Computed values

When SiHCl₂ adsorbed on Si-terminated CoSi₂(111) precovered with 3.4 ethylcyclopentadienyl (EtCp) per nm² (slab cell with a surface area of 1.49 nm²) is calculated with RPBE//rev-vdW-DF2 (remark: the same calculation in rev-vdW-DF2 missed its lab check on clean surfaces; the layer has a lower arrangement that the search missed), the formation energy (against HCl(g), SiH4(g) and H2(g)) is -0.96 eV.

When the etch reaction CuCl(s) + C2H6(g) → Cu(C2H5)(g) + HCl(g) of crystalline CuCl [F-43m] is calculated with r2SCAN+rVV10, the overall reaction energy per atom removed is 4.08 eV.

We ran r2SCAN+rVV10 on a ferroelectric Pca2_1 ZrO₂(001) film sandwiched between W(110) electrodes under short-circuit conditions (8 cation planes thick, bcc W strained to fit the film, abrupt single-domain model, polarization counted from cubic fluorite, with 1/2 O added for each outermost cation at its top interface, polarized away from the top interface) (remark: not checked against measurements; includes any change in the interface's reconstruction) and found that its energy change from the stoichiometric interface (relative to O2 at 0 K, uncorrected) is -4.19 eV per O added.

We ran harmonic transition-state theory on r2SCAN+rVV10//rev-vdW-DF2 on the reaction Ru(C6H6)(chd)* → Ru(C6H6)* + chd* on Al-terminated RuAl(100) precovered with 14.9 Al per nm² (1.61 nm² cell, chd: 1,3-cyclohexadiene) (remark: the same calculation in rev-vdW-DF2 missed its lab check on clean surfaces' barriers; the barrier may be too high, as the path starts above the reactants' lowest state; the layer is metastable; no saddle, and the path may rise further; may be too fast, as any rise to the separated fragments isn't counted) and found that its log10 of the forward rate constant in s⁻¹ (200 °C) is -20.3, its log10 of the forward rate constant in s⁻¹ (300 °C) is -14.4, its log10 of the forward rate constant in s⁻¹ (400 °C) is -10.3 and its log10 of the reaction probability per collision from the gas (300 °C) is -24.9.

When Nb on Mo's site beside O on Se's site in free-standing monolayer 2H-MoSe2 is calculated with HSE06 (remark: such sites, shapes and spins missed their lab check), the distance from the Nb atom to its nearest neighbour, O (charge 0) is 2.00 Å, the Bader charge of the Nb atom (charge 0) is 1.71 e, the distance from the O atom to its nearest neighbour, Nb (charge 0) is 2.00 Å, the Bader charge of the O atom (charge 0) is -1.14 e, the net spin moment (charge -1) is 0.0 μB and the distance from the Nb atom to its nearest neighbour, O (charge -1) is 2.05 Å.

We ran r2SCAN on a regular Si atom (as a self-trapping site) near the interface of SiO2 on Si(001) (4.0 Å into the amorphous SiO2 from interface 2, at a site bonded to 4 O, Fermi level at the VBM of Si) (remark: one site in one model; not checked against measurements) and found that its formation energy from the neutral site as built (charge 0) is 0.00 eV.

We ran rev-vdW-DF2//r2SCAN+rVV10 on the etch step (*N)2(*NH)HfF + HCl(g) → (*N)2HfClF···*NH2 (HCl adding across the Hf-N back bond (to *NH); Hf in place of the reacting Si atom; the site also has a dative bond to *NH) on β-Si₃N₄(0001) surface with 6.0 NH₂ groups and 6.0 NH groups per nm² (A_cell = 1.50 nm²) (remark: not checked against measurements) and found that its reaction energy (from the separated reactants to the product) is -1.31 eV.

When a freestanding 1.73 nm (010) film of ZrSi₂ [Cmcm] (atomic layers: 11, termination: Si on Zr (both faces), unrelaxed first interlayer spacing: 2.14 Å, temperature: 300 K, current direction: [100]) is calculated with PBEsol on rescaled r2SCAN geometries (remark: not checked against measurements), the ballistic conductance per width (Fermi level shifted by -0.2 eV) is 13.0 G₀/nm, the ballistic conductance per width (Fermi level shifted by -0.1 eV) is 12.4 G₀/nm, the ballistic conductance per width (Fermi level shifted by +0.1 eV) is 11.3 G₀/nm and the ballistic conductance per width (Fermi level shifted by +0.2 eV) is 11.4 G₀/nm.

When migration of the F interstitial in NiSi₂ [Fm3̄m] (P_F₂ = 1 bar, hypothetical dilute solution with compound formation suppressed) is calculated with PBEsol + harmonic transition-state theory on rescaled r2SCAN geometries and vibrations (remark: not checked against measurements; beyond the dilute limit, so only a formal value), the log10 of the permeability in atoms/(m s) (100 °C) is 10.4, the log10 of the permeability in atoms/(m s) (400 °C) is 14.0 and the log10 of the permeability in atoms/(m s) (800 °C) is 15.8.

When substitutional S on the O site (SO) in monoclinic ZrO₂ [P2₁/c] (charge -1, spin 1/2, on the O site with 3 Zr at a mean 2.09 Å, about C1 symmetry, nucleus: O with 4 Zr at 2.14 to 2.23 Å, 2.17 Å from the atom with the most spin) is calculated with r2SCAN on HSE06 geometries (remark: in a test radical the isotropic part was over 25% off the all-electron value), the isotropic ¹⁷O hyperfine coupling a is -0.52 MHz and the axial ¹⁷O hyperfine coupling b (A∥ = a + 2b) is -2.35 MHz.

When GaN:Mg,Si (8.33 and 8.33 cat%, respectively), layered hexagonal structure with the layers fixed flat (in-plane cell vectors of the wurtzite phase's (0001) plane scaled by 0% biaxial strain, one special quasi-random Ga₄₀Mg₄Si₄N₄₈ cell) is calculated with r2SCAN+rVV10, the volume per cation site is 21.58 Å³, the c/a ratio is 1.565 and the mean in-plane stress (positive if tensile) is -19.3 GPa.

When gaseous Rh(SiH3)(CO)4 (name: tetracarbonyl(silyl)rhodium) is calculated with G0W0@ωB97X-D3(BJ)//ωB97X-D3(BJ) (remark: not checked against measurements), the binding energy of occupied level 13 (counted from the highest, with levels of like energy grouped) is 35.3 eV.

When AlN:Li,Ti (2.08 and 4.17 cat%, respectively), layered hexagonal structure with the layers fixed flat (fully relaxed Al₄₅Ti₂LiN₄₈ supercell, one special quasi-random structure) is calculated with LDA (remark: not checked against measurements), the energy relative to the wurtzite phase is 130.5 meV per formula unit.

When Ru(Me-amd)2(CO)2 adsorbed on Ru(10-15) precovered with 11.8 H per nm² (1.69 nm² cell, Me-amd: N,N'-dimethylacetamidinate) is calculated with RPBE//rev-vdW-DF2 (remark: the same calculation in rev-vdW-DF2 missed its lab check on clean surfaces; an adsorbed state may be short-lived), the adsorption energy (negative if bound) is 0.05 eV and the change in adsorption energy from the clean surface (positive if weaker) is 1.94 eV.

When a freestanding 3.02 nm (0001) film of MoP [P6̄m2] (19-atomic-layer slab, Mo termination on both surfaces, ordered N overlayer adsorbed on the upper one at a coverage of 5.5 atoms/nm²) is calculated with r2SCAN, the relaxed interlayer spacing (layers 1 and 2 from the top) is 1.578 Å, the relaxed interlayer spacing (layers 2 and 3 from the top) is 1.590 Å and the relaxed interlayer spacing (layers 3 and 4 from the top) is 1.594 Å.

We ran transition-state theory on r2SCAN+rVV10 on Al/Al(111), single adatom at an A-type step with alternating Al and Mg edge atoms (remark: this method missed its lab check on barriers; the adatom is metastable, as it's lower once it enters or rearranges the surface; the added element's arrangement is assumed; the prefactor is assumed, and may be tenfold off) and found that its rate per path of hopping along the step's foot (25 °C) is 9.3e+06 s⁻¹, its rate per path of hopping along the step's foot (100 °C) is 1.2e+08 s⁻¹, its rate per path of hopping along the step's foot (250 °C) is 2.4e+09 s⁻¹ and its rate per path of hopping along the step's foot (400 °C) is 1.2e+10 s⁻¹.

When migration of the P interstitial in Co [Fm3̄m] (ferromagnetic, 1 bar P2, assuming a dilute solution and no compound formation) is calculated with RPBE + harmonic transition-state theory (remark: not checked against measurements), the log10 of the permeability in atoms/(m s) (100 °C) is -4.5, the log10 of the permeability in atoms/(m s) (400 °C) is 5.7 and the log10 of the permeability in atoms/(m s) (800 °C) is 10.5.

We ran HSE06 on V_O in a-In-Sb-O (In:Sb = 5:1) (site mean, E_F set to the CBM, μ = ½E(O₂)) (remark: a learned potential made the glass; not checked against measurements) and found that its formation energy (charge +2) is 2.27 eV.

We ran PBEsol ΔSCF on r2SCAN+rVV10 geometries on a C atom (in C3H9Si; bonded to 3 H and Si; one of 2 alike) of reacted SiMe3F (split into C3H9Si (on Si and Ti) and F (on Ti)) on clean C54-TiSi₂(001) (coverage = 0.64/nm2) (remark: not checked against measurements; the thin slab distorts; the surface is metastable, as it has a lower form; other products may be lower) and found that its core-level C 1s binding-energy shift (relative to C bonded to 3 H and Si in gaseous SiMe3F, after adding the adsorbate-free surface's work function) is -1.92 eV.

We ran r2SCAN on polar orthorhombic (Pca21) Hf₀.₂₅Zr₀.₇₅O₂ with Si on 6.25% of the cation sites (fully relaxed Zr₂₃Hf₇Si₂O₆₄ supercell, one special quasi-random structure) (remark: not checked against measurements; a more distorted form of the stress-free polar phase is lower) and found that its mean optical permittivity is 4.85.

When an O atom (bonded to 4 In; 3.25 Å from the defect) at an O vacancy with one H 2.2 Å away (charge -1; as H on metal; the missing O was bonded to 2 In and 1 Zn; the metals nearest to the vacant site are In at 1.6 Å, Zn at 1.7 Å, In at 2.4 Å, Ga at 3.3 Å and In at 3.5 Å) in amorphous 3:1:1 indium-gallium-zinc oxide is calculated with LAK on r2SCAN geometries (remark: such values missed their lab check; a learned potential made the glass; it may ionize in a larger cell; metals trap two of the electrons, and in HSE06 such forms are almost never as stable as charge +1), the quadrupole coupling C_Q of ¹⁷O is 1.99 MHz.

We ran r2SCAN on an interstitial Ge in PSG, P/Si = 0.125 (charge state 0, averaged over the lowest-energy site in each cell) (remark: this method missed its lab check; the glass is a bond-switching model) and found that its distance from Ge to its nearest atom is 1.82 Å.

We ran PBEsol on HSE06 geometries on substitutional Rh on the Al site (RhAl) in alpha-Al₂O₃ (charge -1, spin 1/2, about C1 symmetry, nucleus: Al with 6 O at 1.82 to 2.03 Å, 2.76 Å from the atom with the most spin) (remark: the isotropic part lacks core polarization) and found that its isotropic ²⁷Al hyperfine coupling a is -4.15 MHz and its axial ²⁷Al hyperfine coupling b (A∥ = a + 2b) is 0.75 MHz.

We ran HSE06 on r2SCAN geometries on an O atom (bonded to 1 In and 2 Ga at 1.82 to 2.10 Å) in amorphous 1:4:1 indium-gallium-zinc oxide (melt-quench model no. 6, without defects) (remark: such values missed their lab check; a learned potential made the glass) and found that its quadrupole coupling C_Q of ¹⁷O is 5.84 MHz.

We ran RPBE on r2SCAN geometries on Rh migration by the vacancy mechanism in Nb2N [P-31m] (on Nb's site, paired with a vacancy of Nb, rich limits set by the pure elements or spontaneous vacancies, ignoring other compounds) (remark: the same calculation in r2SCAN missed its lab check; diffusion in real samples may be far faster) and found that its activation energy of diffusion with equilibrium vacancies (Nb-rich) is 5.04 eV and its activation energy of diffusion with equilibrium vacancies (N-rich) is 3.82 eV.

When Cu on B's site in c-BN (charge 0, spin 1, about C2v symmetry, nucleus: Cu with 4 N at 1.79 to 1.82 Å, part of the defect and with the most spin) is calculated with r2SCAN on HSE06 geometries (remark: transition-metal guests' couplings missed their lab check; the orbital term is left out, and may be large), the axial ⁶³Cu hyperfine coupling b (A∥ = a + 2b) is 47.4 MHz.

We ran r2SCAN+rVV10 on (CH3)2NH adsorbed on a bare GaSb(110) slab (intact molecule, surface coverage 0.63 nm^-2) and found that its shortest bond from adsorbate N to surface Ga is 2.15 Å, its largest change in C-N bond length on adsorption is 0.023 Å, its largest change in N-H bond length on adsorption is 0.011 Å and its largest change in C-H bond length on adsorption is -0.010 Å.

We ran HSE06 on r2SCAN geometries on an O atom (bonded to 3 Ga and 1 Zn at 1.85 to 2.04 Å) in non-crystalline Ga-Zn oxide of metal composition Ga:Zn = 5:1 (melt-quench model no. 4, without defects) (remark: such values missed their lab check; a learned potential made the glass; the sign means little, as η is near 1) and found that its quadrupole coupling C_Q of ¹⁷O is -3.07 MHz.

We ran rev-vdW-DF2//r2SCAN+rVV10 on the etch step (*Ge)2(*GeH)Ge(NH2) + HF(g) → (*Ge)2GeF(NH2) + *GeH2 (HF breaking the Ge-Ge dimer bond) on hydrogen-passivated Ge(100)-2×1 surface with one hydrogen atom on each dimer atom (A_cell = 1.28 nm²) (remark: not checked against measurements) and found that its adsorption energy before reaction (negative if bound) is -0.75 eV and its reaction energy (from the separated reactants to the product) is -0.50 eV.

We ran r2SCAN+rVV10//rev-vdW-DF2 on SiH2Cl adsorbed on Co/Si-terminated CoSi(100) precovered with 0.6 iPr-dad per nm² (1.56 nm² cell, iPr-dad: 1,4-diisopropyl-1,4-diazabutadiene) (remark: the same calculation in rev-vdW-DF2 missed its lab check on clean surfaces; the slab's lower magnetic state isn't used; the clean surface's cell may differ in width) and found that its change in adsorption energy from the clean surface (positive if weaker) is -0.19 eV.

When a Ga atom (bonded to 5 O; to 4 O without the defect; 2.60 Å from the defect) at interstitial H (charge +1; as a hydroxyl; nearest metals Ga at 2.6 Å, Ga at 2.6 Å, In at 2.7 Å, Zn at 2.8 Å and Ga at 2.8 Å) in amorphous 2:3:1 indium-gallium-zinc oxide is calculated with r2SCAN (remark: such values missed their lab check; a learned potential made the glass; includes a lasting rearrangement of the glass), the quadrupole coupling C_Q of ⁷¹Ga is 33.5 MHz and the field-gradient asymmetry η is 0.46.

We ran LDA on perovskite CaTiO₃ with 2 substitutional Gd_Ca and 1 V_Ca in 8 formula units (lowest-energy configuration found, zero stress, space group Pm, pseudocubic axes with a ≤ b ≤ c) (remark: not checked against measurements) and found that its lattice constant a is 3.761 Å, its lattice constant b is 3.765 Å, its lattice constant c is 3.775 Å and its volume per formula unit is 53.45 Å³.